LC-ωPBE-D3(BJ)/SMD//B3LYP-D4 run on the aqueous cleavage of the Si-O bond of Si(CH3)2(OH)-OSi(OH)3 (a cluster model of a low-k organosilicate) by HF with H3O⁺, 3 further explicit waters, etchant at 1 mol/L, its parts already together, direct path with no adduct (remark: this method missed its lab check) finished: G(reactant complex) − G(separated reactants) at 25 °C = 17.2 kJ/mol, relative Gibbs energy of the TS at 25 °C (Si-F formation, Si-O cleavage and 3 H transfers, separated reactants = 0) = 81.2 kJ/mol, G(product complex) − G(separated reactants) at 25 °C = 11.8 kJ/mol
LC-ωPBE-D3(BJ)/SMD//B3LYP-D4 run on the aqueous cleavage of the Si-O bond of Si(OSiH3)3-OH (a cluster model of SiO2) by HF2⁻, 3 further explicit waters, etchant at 1 mol/L, associative path (remark: this method missed its lab check) finished: G(reactant complex) − G(separated reactants) at 25 °C = 27.2 kJ/mol, G(TS1) − ΣG(isolated reactants) at 25 °C (Si–F bond formation and 2 H transfers) = 57.3 kJ/mol, G(first intermediate, adduct) − G(separated reactants) at 25 °C = 39.5 kJ/mol, G(TS2, 2 H transfers) − G(separated reactants) at 25 °C = 50.6 kJ/mol, Gibbs free energy of the second intermediate (adduct) relative to the separated reactants at 25 °C = 41.2 kJ/mol, free energy at 25 °C of the third activated complex (cleavage of the Si-O bond) with the separated reactants taken as zero = 55.9 kJ/mol
ωB97M-V/SMD//B3LYP-D4 run on the aqueous cleavage of the Si-Si bond of Si(SiH3)2(OH)-SiH3 (a cluster model of silicon) by water, 2 further explicit waters, in pure water, direct path with no adduct (remark: this method missed its lab check) finished: G(reactant complex) − G(separated reactants) at 25 °C = 15.4 kJ/mol, transition-state free energy relative to infinitely separated reactants at 25 °C (Si–O bond forms as Si–Si bond breaks, with 4 H transfers) = 119.4 kJ/mol, G(product complex) − G(separated reactants) at 25 °C = -73.6 kJ/mol
PBE0-D3(BJ)/SMD//B3LYP-D4 run on the aqueous cleavage of the Si-O bond of Si(OH)3-OSiH3 (a cluster model of SiO2) by HO2⁻ (keeping its O-O bond), 3 further explicit waters, etchant at 1 mol/L, associative path (remark: this method missed its lab check) finished: G(reactant complex) − G(separated reactants) at 25 °C = -22.9 kJ/mol, Gibbs free energy change at 25 °C from the separated reactants to transition state 1 (Si-O bond-forming step) = 22.7 kJ/mol, free energy of the adduct intermediate relative to the isolated reactants at 25 °C = 8.4 kJ/mol, Gibbs energy at 25 °C of the second transition state, where the silicon–oxygen bond breaks, referenced to infinitely separated reactants = 46.6 kJ/mol, G(product complex) − G(separated reactants) at 25 °C = -0.1 kJ/mol
PBE0-D3(BJ)/SMD//B3LYP-D4 run on hydrolytic cleavage of the silicon–nitrogen bond of the SiCN model compound Si(OH)3-NHSi(CH3)3 by H2O in an aqueous medium, associative pathway in pure water, 3 extra explicit H2O (remark: this method missed its lab check) finished: G(reactant complex) − G(separated reactants) at 25 °C = 5.9 kJ/mol, G(TS1) − ΣG(isolated reactants) at 25 °C (Si–O bond formation and 2 H transfers) = 77.2 kJ/mol, free energy of the adduct intermediate relative to the isolated reactants at 25 °C = 20.4 kJ/mol, Gibbs energy at 25 °C of the second transition state, where the silicon–nitrogen bond breaks, referenced to infinitely separated reactants = 28.4 kJ/mol, G(product complex) − G(separated reactants) at 25 °C = -26.2 kJ/mol
ωB97M-V/C-PCM//B3LYP-D4 run on aqueous-phase reaction of OH⁻/N(CH3)4⁺ with the low-k OSG model cluster SiF3–CH3 that breaks the Si–C bond, 3 additional explicit water molecules, 1 M preassociated etchant, associative pathway (remark: this method missed its lab check) finished: G(reactant complex) − G(separated reactants) at 25 °C = 38.5 kJ/mol, Gibbs energy of activation for TS1 measured from the separated reactants (Si-O formation and H transfer, 25 °C) = 39.6 kJ/mol, free energy of the adduct intermediate relative to the isolated reactants at 25 °C = -62.6 kJ/mol, Gibbs energy of the second transition state relative to the separated reactants (Si-O forms, Si-C breaks and H transfer, 25 °C) = 85.6 kJ/mol, G(product complex) − G(separated reactants) at 25 °C = -161.7 kJ/mol
LC-ωPBE-D3(BJ)/SMD//B3LYP-D4 run on ethylenediamine-assisted hydrolysis of the Si–Si bond in the silicon cluster model Si(OH)3-SiH3 in aqueous solution, 3 additional explicit water molecules, 1 M etchant, associative mechanism (remark: this method missed its lab check) finished: G(reactant complex) − G(separated reactants) at 25 °C = -5.5 kJ/mol, G(TS1) − ΣG(isolated reactants) at 25 °C (Si–O bond formation and 2 H transfers) = 49.5 kJ/mol, G(first intermediate, adduct) − G(separated reactants) at 25 °C = 37.1 kJ/mol, Gibbs free energy of TS2 (Si–Si bond cleavage) relative to the separated reactants at 25 °C = 51.8 kJ/mol, ΔG of the second intermediate vs. separated reactants (bond broken, new group bound to the center, 25 °C) = 12.1 kJ/mol, Gibbs energy at 25 °C of the third reaction intermediate (bond broken, new group bonded to the center) minus that of the separated reactants = 12.1 kJ/mol
PBE0-D3(BJ)/SMD//B3LYP-D4 run on aqueous cleavage of the Si-O bond of Si(OSiH3)2(CH3)-OSiH3 (a cluster model of a low-k organosilicate) by acetic acid, 3 extra explicit H2O, [etchant] = 1 M, direct route, no adduct (remark: this method missed its lab check) finished: G(reactant complex) − G(separated reactants) at 25 °C = 30.3 kJ/mol, ΔG(separated reactants → TS, 25 °C) for concerted Si–O bond formation and cleavage with 4 H transfers = 94.6 kJ/mol, G(product complex) − G(separated reactants) at 25 °C = 56.4 kJ/mol
r2SCAN-D4/SMD//B3LYP-D4 run on the aqueous cleavage of the Si-N bond of SiH-NH at a corner of the cage Si4(NH)6, whose other corners bear H (a cluster model of silicon nitride) by OH⁻, 3 further explicit waters, etchant at 1 mol/L, associative path (remark: this method missed its lab check) finished: G(reactant complex) − G(separated reactants) at 25 °C = 21.7 kJ/mol, Gibbs free energy change at 25 °C from the separated reactants to transition state 1 (Si-O bond-forming step) = 42.3 kJ/mol, free energy of the adduct intermediate relative to the isolated reactants at 25 °C = 13.9 kJ/mol, free energy of the second transition state (Si–N bond breaking and hydrogen transfer) with respect to the isolated reactants at 25 °C = 19.0 kJ/mol, G(product complex) − G(separated reactants) at 25 °C = -106.5 kJ/mol
PBE0-D3(BJ)/SMD//B3LYP-D4 run on Si–O cleavage reaction Si(CH3)3–OSiH3 + HF + H3PO4 in water (cluster model of low-k OSG), extra explicit H2O: 3, etchant: 1 mol/L, preassociated, pathway: direct, no adduct (remark: this method missed its lab check) finished: G(reactant complex) − G(separated reactants) at 25 °C = 21.0 kJ/mol, relative Gibbs energy of the TS at 25 °C (Si-F formation, Si-O cleavage and 4 H transfers, separated reactants = 0) = 100.1 kJ/mol, G(product complex) − G(separated reactants) at 25 °C = 22.6 kJ/mol
ωB97M-V/C-PCM//B3LYP-D4 run on aqueous cleavage of the Ge-Ge bond of GeH2(GeH3)-GeH3 (a cluster model of germanium) by water (helped by F⁻), 3 extra explicit H2O, [etchant] = 1 M, direct route, no adduct (remark: this method missed its lab check) finished: G(reactant complex) − G(separated reactants) at 25 °C = 38.8 kJ/mol, ΔG of the intermediate vs. separated reactants (bond broken, new group bound to the center, 25 °C) = 137.0 kJ/mol, G(TS2, 2 H transfers) − G(separated reactants) at 25 °C = 153.7 kJ/mol, G(product complex) − G(separated reactants) at 25 °C = 60.6 kJ/mol
PBE0-D3(BJ)/SMD//B3LYP-D4 run on Si–O bond cleavage in Si(OH)2F-OH by F⁻ in aqueous solution, 3 additional explicit water molecules, 1 M etchant, associative mechanism (remark: this method missed its lab check) finished: G(reactant complex) − G(separated reactants) at 25 °C = -1.9 kJ/mol, Gibbs free energy change at 25 °C from the separated reactants to transition state 1 (Si-F bond-forming step) = 25.3 kJ/mol, free energy of the adduct intermediate relative to the isolated reactants at 25 °C = 3.5 kJ/mol, free energy of the second transition state (Si–O bond breaking and hydrogen transfer) with respect to the isolated reactants at 25 °C = 71.4 kJ/mol, G(product complex) − G(separated reactants) at 25 °C = 4.5 kJ/mol
LC-ωPBE-D3(BJ)/SMD//B3LYP-D4 run on aqueous cleavage of the Si-Si bond of SiH3-SiH3 (a cluster model of silicon) by water (helped by H3PO4), 3 extra explicit H2O, [etchant] = 1 M, direct route, no adduct (remark: this method missed its lab check) finished: G(reactant complex) − G(separated reactants) at 25 °C = 24.7 kJ/mol, G(TS1) − G(separated reactants) for Si–O formation, Si–Si cleavage and H transfer at 25 °C = 153.6 kJ/mol, ΔG of the intermediate vs. separated reactants (bond broken, new group bound to the center, 25 °C) = 139.0 kJ/mol, G(TS2, 3 H transfers) − G(separated reactants) at 25 °C = 150.6 kJ/mol, G(product complex) − G(separated reactants) at 25 °C = -40.2 kJ/mol
ωB97M-V/C-PCM//B3LYP-D4 run on NH3-promoted aqueous-phase hydrolysis of the Ga-O linkage in the Ga(OH)2(H2O)-OGa(OH)2(H2O) cluster representing Ga2O3, 1 M etchant, +3 explicit H2O, hydrolytic cleavage (remark: this method missed its lab check; includes the metal's uptake of water; the metal may hold too few waters; forms with a further bridge, which can be much lower, were left out) finished: G(reactant complex) − G(separated reactants) at 25 °C = -36.2 kJ/mol, relative Gibbs free energy of the Ga–O cleavage TS at 25 °C (separated reactants = 0) = -6.7 kJ/mol, G(product complex) − G(separated reactants) at 25 °C = -22.5 kJ/mol
r2SCAN-D4/SMD//B3LYP-D4 run on oxidation of the Ge–H bond in the Ge cluster model GeH(GeH3)2-H by H2O2 in aqueous solution, 1 further explicit water, etchant at 1 mol/L, one-step oxidation (remark: this method missed its lab check) finished: G(reactant complex) − G(separated reactants) at 25 °C = 28.6 kJ/mol, Gibbs free energy of the transition state (Ge–O and H–O formation, Ge–H and O–O cleavage) relative to the separated reactants at 25 °C = 86.9 kJ/mol, G(product complex) − G(separated reactants) at 25 °C = -332.5 kJ/mol
PBE0-D3(BJ)/SMD//B3LYP-D4 run on aqueous cleavage of the Si-Si bond of Si(OH)3-SiH2CH3 (a cluster model of carbon-doped silicon) by OH⁻, 3 additional explicit water molecules, 1 M etchant, associative mechanism (remark: this method missed its lab check) finished: G(reactant complex) − G(separated reactants) at 25 °C = -11.9 kJ/mol, Gibbs free energy change at 25 °C from the separated reactants to transition state 1 (Si-O bond-forming step) = 39.3 kJ/mol, free energy of the adduct intermediate relative to the isolated reactants at 25 °C = 27.5 kJ/mol, ΔG(TS2) vs. separated reactants (Si-Si breaks, H transfer, 25 °C) = 44.8 kJ/mol, G(product complex) − G(separated reactants) at 25 °C = -107.8 kJ/mol
ωB97M-V/C-PCM//B3LYP-D4 run on splitting of the silicon–nitrogen bond of Si(OH)2-NH in the Si(OH)2NH(SiH2NH)2 ring, a molecular model of silicon nitride, through H3O⁺-mediated acid hydrolysis in water, 3 additional explicit water molecules, 1 M etchant, associative mechanism (remark: this method missed its lab check) finished: G(reactant complex) − G(separated reactants) at 25 °C = 8.4 kJ/mol, Gibbs free energy change at 25 °C from the separated reactants to transition state 1 (Si-O bond-forming step) = 24.8 kJ/mol, G(first intermediate, adduct) − G(separated reactants) at 25 °C = 18.0 kJ/mol, Gibbs free energy of the second intermediate (adduct) relative to the separated reactants at 25 °C = 44.4 kJ/mol, G(product complex) − G(separated reactants) at 25 °C = -55.2 kJ/mol
LC-ωPBE-D3(BJ)/SMD//B3LYP-D4 run on aqueous scission of the titanium–oxygen bond in Ti(OH)3-OTi(OH)3 (a molecular model for TiO2) by HF in the presence of H3O⁺, 3 extra explicit H2O, [preassociated etchant] = 1 M, via initial coordination of the entering group to the metal (remark: this method missed its lab check; includes the metal's uptake of water; the metal may hold too few waters; forms with a further bridge, which can be much lower, were left out) finished: G(reactant complex) − G(separated reactants) at 25 °C = -20.3 kJ/mol, Gibbs energy of activation for TS1 measured from the separated reactants (Ti-F formation and H transfer, 25 °C) = -15.7 kJ/mol, relative free energy ΔG of IM1 at 25 °C (bond still intact, new ligand other than water at the metal centre, separated reactants taken as zero) = -60.0 kJ/mol, relative free energy of the second transition structure (H transfer) at 25 °C, with the sum of the isolated reactants set to zero = -30.0 kJ/mol, ΔG of the second intermediate vs. separated reactants (bond intact, new ligand other than H2O on the metal, 25 °C) = -34.4 kJ/mol, free energy at 25 °C of the third activated complex (cleavage of the Ti-O bond) with the separated reactants taken as zero = -12.5 kJ/mol
PBE0-D3(BJ)/SMD//B3LYP-D4 run on hydrolytic cleavage of the silicon–germanium bond of the SiGe model compound SiH(SiH3)2-GeH3 by H2O in an aqueous medium, in neat water with 3 additional explicit waters, direct route without adduct formation (remark: this method missed its lab check) finished: G(reactant complex) − G(separated reactants) at 25 °C = 23.0 kJ/mol, G_rel of the first TS (Si-O forming, Si-Ge breaking) at 25 °C, referenced to the free reactants = 132.6 kJ/mol, Gibbs energy of the first intermediate relative to the separated reactants (with the bond broken and a new group on the center, 25 °C) = 134.3 kJ/mol, ΔG of the second intermediate vs. separated reactants (bond broken, new group bound to the center, 25 °C) = 109.7 kJ/mol, G_rel of the 3rd TS (2 H transfers, T = 25 °C, separated reactants as reference) = 106.6 kJ/mol, G(product complex) − G(separated reactants) at 25 °C = -3.9 kJ/mol
LC-ωPBE-D3(BJ)/SMD//B3LYP-D4 run on Si–O bond cleavage in Si(OH)3-OSi(OH)3 (a cluster model of SiO2) by aqueous F⁻ in the presence of NH4⁺, 3 additional explicit water molecules, 1 M preassociated etchant, associative pathway (remark: this method missed its lab check) finished: G(reactant complex) − G(separated reactants) at 25 °C = 1.6 kJ/mol, Gibbs free energy change at 25 °C from the separated reactants to transition state 1 (Si-F bond-forming step) = 32.7 kJ/mol, free energy of the adduct intermediate relative to the isolated reactants at 25 °C = 15.1 kJ/mol, Gibbs energy at 25 °C of the second transition state, where the silicon–oxygen bond breaks, referenced to infinitely separated reactants = 55.4 kJ/mol, G(product complex) − G(separated reactants) at 25 °C = 27.9 kJ/mol
LC-ωPBE-D3(BJ)/SMD//B3LYP-D4 run on the aqueous cleavage of the Sn-O bond of Sn(CH3)(OH)2-OSn(OH)2CH3 (a cluster model of a tin-oxo resist) by acetic acid, 3 further explicit waters, etchant at 1 mol/L, a path on which the metal first binds the new group (remark: this method missed its lab check; includes the metal's uptake of water; the metal may hold too few waters; forms with a further bridge, which can be much lower, were left out) finished: G(reactant complex) − G(separated reactants) at 25 °C = -6.3 kJ/mol, ΔG of the intermediate vs. separated reactants (bond intact, new ligand other than H2O on the metal, 25 °C) = -26.0 kJ/mol, G(product complex) − G(separated reactants) at 25 °C = -16.4 kJ/mol
PBE0-D3(BJ)/SMD//B3LYP-D4 run on wet-etch step in which HF in water breaks the Si-C bond of the SiC or SiCO model cluster Si(OH)3-CH(SiH3)2, 3 additional explicit water molecules, 1 M etchant, associative mechanism (remark: this method missed its lab check) finished: G(reactant complex) − G(separated reactants) at 25 °C = 12.3 kJ/mol, Gibbs free energy change at 25 °C from the separated reactants to transition state 1 (Si-F bond-forming step) = 60.4 kJ/mol, free energy of the adduct intermediate relative to the isolated reactants at 25 °C = 52.6 kJ/mol, Gibbs free energy of TS2 (Si–C bond cleavage with 2 H transfers) relative to the separated reactants at 25 °C = 129.2 kJ/mol, G(product complex) − G(separated reactants) at 25 °C = -72.3 kJ/mol
ωB97M-V/SMD//B3LYP-D4 run on Si-O bond-breaking step in wet etching of low-k OSG (modeled by the Si(CH3)3-OH cluster) by aqueous F⁻, 3 additional explicit water molecules, 1 M etchant, associative mechanism (remark: this method missed its lab check) finished: G(reactant complex) − G(separated reactants) at 25 °C = 27.3 kJ/mol, Gibbs free energy change at 25 °C from the separated reactants to transition state 1 (Si-F bond-forming step) = 84.9 kJ/mol, free energy of the adduct intermediate relative to the isolated reactants at 25 °C = 68.3 kJ/mol, Gibbs energy at 25 °C of the second transition state, where the silicon–oxygen bond breaks, referenced to infinitely separated reactants = 96.4 kJ/mol, G(product complex) − G(separated reactants) at 25 °C = 73.3 kJ/mol
ωB97M-V/C-PCM//B3LYP-D4 run on Si–H bond cleavage in the silicon cluster model SiH(SiH3)2-H by NH2O⁻ in aqueous solution, 3 additional explicit water molecules, 1 M etchant, associative mechanism (remark: this method missed its lab check) finished: G(reactant complex) − G(separated reactants) at 25 °C = 21.5 kJ/mol, Gibbs free energy change at 25 °C from the separated reactants to transition state 1 (Si-O bond-forming step) = 22.8 kJ/mol, free energy of the adduct intermediate relative to the isolated reactants at 25 °C = 6.1 kJ/mol, relative Gibbs energy of TS2 (Si-H cleavage and H transfer, 25 °C, separated reactants = 0) = 67.5 kJ/mol, G(product complex) − G(separated reactants) at 25 °C = -53.7 kJ/mol
LC-ωPBE-D3(BJ)/SMD//B3LYP-D4 run on H3PO4-promoted aqueous-phase hydrolysis of the Si-O linkage in the Si(OSiH3)2(OH)-OSiH3 cluster representing SiO2, 3 additional explicit water molecules, 1 M etchant, associative mechanism (remark: this method missed its lab check) finished: G(reactant complex) − G(separated reactants) at 25 °C = 31.7 kJ/mol, Gibbs free energy change at 25 °C from the separated reactants to transition state 1 (Si-O bond-forming step) = 58.2 kJ/mol, free energy of the adduct intermediate relative to the isolated reactants at 25 °C = 56.2 kJ/mol, G(TS2) − ΣG(isolated reactants) for Si–O bond breaking with 2 H transfers at 25 °C = 66.3 kJ/mol, G(product complex) − G(separated reactants) at 25 °C = 25.8 kJ/mol
r2SCAN-D4/SMD//B3LYP-D4 run on aqueous cleavage of the B-O bond of B(OH)2-OSi(OH)3 (a cluster model of borosilicate glass) by water (helped by acetic acid), 3 additional explicit water molecules, 1 M etchant, associative mechanism (remark: this method missed its lab check) finished: G(reactant complex) − G(separated reactants) at 25 °C = -0.1 kJ/mol, Gibbs free energy change at 25 °C from the separated reactants to transition state 1 (B-O bond-forming step) = 36.4 kJ/mol, G(first intermediate, adduct) − G(separated reactants) at 25 °C = 19.3 kJ/mol, Gibbs free energy of the second intermediate (adduct) relative to the separated reactants at 25 °C = 37.1 kJ/mol, free energy at 25 °C of the third activated complex (cleavage of the B-O bond) with the separated reactants taken as zero = 39.3 kJ/mol, G(product complex) − G(separated reactants) at 25 °C = 5.3 kJ/mol
LC-ωPBE-D3(BJ)/SMD//B3LYP-D4 run on hydrolysis of the Si–N bond in the silicon nitride cluster model Si(NH2)2(OH)-NHSiH3 by water in aqueous solution, associative pathway in pure water, 3 extra explicit H2O (remark: this method missed its lab check) finished: G(reactant complex) − G(separated reactants) at 25 °C = 20.0 kJ/mol, Gibbs free energy change at 25 °C from the separated reactants to transition state 1 (Si-O bond-forming step) = 58.1 kJ/mol, G(first intermediate, adduct) − G(separated reactants) at 25 °C = 53.2 kJ/mol, Gibbs free energy of the second intermediate (adduct) relative to the separated reactants at 25 °C = -6.0 kJ/mol, free energy of the H-transfer transition state TS3 relative to the isolated reactants at 25 °C = 25.8 kJ/mol, Gibbs free energy of the third intermediate (adduct) relative to the separated reactants at 25 °C = 24.7 kJ/mol
ωB97M-V/C-PCM//B3LYP-D4 run on acid hydrolysis of the Ga–As bond in the GaAs cluster model Ga(OH)2(H2O)-AsH2 by aqueous H3O⁺, no further explicit waters, etchant at 1 mol/L, hydrolysis (remark: this method missed its lab check; includes the metal's uptake of water; the metal may hold too few waters; with so few waters the separated reactants lie too high, so the etchant seems too reactive) finished: G(reactant complex) − G(separated reactants) at 25 °C = -78.2 kJ/mol, relative Gibbs free energy of transition state 1 (H transfer, 25 °C, separated reactants = 0) = 13.0 kJ/mol, Gibbs energy of the reaction intermediate referenced to the infinitely separated reactants (bond still intact, nothing newly coordinated to the metal except water, 25 °C) = -32.9 kJ/mol, Gibbs energy at 25 °C of the second transition state, where the gallium–arsenic bond breaks, referenced to infinitely separated reactants = -31.7 kJ/mol, G(product complex) − G(separated reactants) at 25 °C = -31.4 kJ/mol
r2SCAN-D4/SMD//B3LYP-D4 run on the aqueous cleavage of the Ge-O bond of Ge(OH)F2-OGe(OH)3 (a cluster model of GeO2) by OH⁻, 3 further explicit waters, etchant at 1 mol/L, associative path (remark: this method missed its lab check) finished: G(reactant complex) − G(separated reactants) at 25 °C = -50.9 kJ/mol, G(first intermediate, adduct) − G(separated reactants) at 25 °C = -25.8 kJ/mol, Gibbs free energy of the second intermediate (adduct) relative to the separated reactants at 25 °C = -45.2 kJ/mol, Gibbs free energy of the third intermediate (adduct) relative to the separated reactants at 25 °C = -110.1 kJ/mol, ΔG‡ of TS4 measured from the separated reactants (Ge–O bond-forming step, 25 °C) = -69.7 kJ/mol, ΔG of adduct intermediate IM4 with respect to the separate reactants at 25 °C = -84.5 kJ/mol
ωB97M-V/SMD//B3LYP-D4 run on aqueous cleavage of the Ge-Ge bond of GeH3-GeH3 (a cluster model of germanium) by HF, 3 extra explicit H2O, [etchant] = 1 M, direct route, no adduct (remark: this method missed its lab check) finished: G(reactant complex) − G(separated reactants) at 25 °C = 27.2 kJ/mol, transition-state free energy relative to infinitely separated reactants at 25 °C (Ge–F bond forms as Ge–Ge bond breaks, with 4 H transfers) = 156.2 kJ/mol
r2SCAN-D4/SMD//B3LYP-D4 run on aqueous cleavage of the Sn-O bond of Sn(OH)3-OSi(OH)3 (a cluster model of a silicate of Sn) by acid hydrolysis with H3O⁺, 1 M etchant, +3 explicit H2O, hydrolytic cleavage (remark: this method missed its lab check; includes the metal's uptake of water; the metal may hold too few waters; forms with a further bridge, which can be much lower, were left out) finished: G(reactant complex) − G(separated reactants) at 25 °C = -46.4 kJ/mol, relative Gibbs free energy of the Sn–O cleavage TS at 25 °C (separated reactants = 0) = -1.5 kJ/mol, G(product complex) − G(separated reactants) at 25 °C = -17.3 kJ/mol
PBE0-D3(BJ)/SMD//B3LYP-D4 run on hydrolytic cleavage of the gallium–phosphorus bond of the GaP model compound Ga(OH)2(H2O)-PH2 by H2O in an aqueous medium, hydrolyzed in pure water, 3 more waters included explicitly (remark: this method missed its lab check; includes the metal's uptake of water; the metal may hold too few waters) finished: G(reactant complex) − G(separated reactants) at 25 °C = -13.2 kJ/mol, relative Gibbs free energy of transition state 1 (H transfer, 25 °C, separated reactants = 0) = 44.8 kJ/mol, Gibbs energy of the reaction intermediate referenced to the infinitely separated reactants (bond still intact, nothing newly coordinated to the metal except water, 25 °C) = 8.9 kJ/mol, G(product complex) − G(separated reactants) at 25 °C = -8.4 kJ/mol